Calculated properties

RPA@r2SCAN gives Hf2 In1 N1 (R3m) a ΔEf of -1.02 eV atom⁻¹.